First-principles data

At the r²SCAN+rVV10 level, La₆SiSb₂Se₃ in C2/m, No. 12 shows an electrons per atom (filled shells, La 5d) of 2.0, an electrons per atom (filled shells, La 4f) of 0.2, a band centre from the Fermi level (filled shells, La 4f) of -2.04 eV, an electrons per atom (filled shells, Si 3p) of 3.0, a band centre from the Fermi level (filled shells, Si 3p) of -1.30 eV and an electrons per atom (filled shells, Sb 5s) of 1.5.